First-principles data

LuTiTaO6 in P21/c, monoclinic
functional: r²SCAN
bulk modulus: 167 GPa